DFT results

HSE06 run on HfTiP [P31m], neutral P vacancy (next to 3 Hf and 6 Ti), 27-atom cell finished: D(E) averaged from about 0.4 eV below to about 0.4 eV above EF = 0.359 states/eV per atom
r2SCAN run on B1 titanium(IV) carbide, Cl_C, on 1 of 27 sublattice sites finished: D(E) averaged from about 0.4 eV below to about 0.4 eV above EF = 0.183 states/eV per atom
PBEsol run on Sc₃As₂ [Pnma], P_As (7-fold site), on 1 of 16 sublattice sites finished: D(E) averaged from about 0.4 eV below to about 0.4 eV above EF = 0.812 states/eV per atom
PBEsol run on CuIrCa₄ [C2/c] finished: D(E) averaged from about 0.4 eV below to about 0.4 eV above EF = 0.531 states/eV per atom, GH = 14.25 GPa, E_Hill = 37.49 GPa, Poisson's ratio (Hill) = 0.316, longitudinal sound speed in the polycrystalline material = 3.514 km s⁻¹, polycrystalline transverse sound velocity = 1.823 km s⁻¹